According to MACE-MPA-0 (machine-learned potential), In2GeI4 [C2/m] has an enthalpy of formation of -0.55 eV per atom.